Computed values

- amorphous InGaZnO4, In atom (neighbours O at 2.10, 2.11, 2.17 and 2.41 Å; nearest metal Zn at 2.98 Å; 2.06 Å from the defect) with the most spin in its sphere at an O vacancy (charge +1; the missing O was bonded to 2 In and 1 Ga; nearest metals In at 2.1 Å, In at 2.2 Å, Ga at 3.0 Å, In at 3.2 Å and Ga at 3.5 Å): HSE06 on r2SCAN geometries (remark: not checked against measurements; a learned potential made the glass; it may ionize in a larger cell; this method's Ga and In couplings were 30 to 70% too small in two measured radicals; the isotropic part lacks core polarization; this form is never the stable one in HSE06) A$_{iso}$(¹¹⁵In) 4937 MHz, smallest-magnitude eigenvalue of the In-115 hyperfine matrix 4856 MHz, ¹¹⁵In A-tensor principal value (middle by absolute value) 4858 MHz, ¹¹⁵In A-tensor principal value (largest by absolute value) 5098 MHz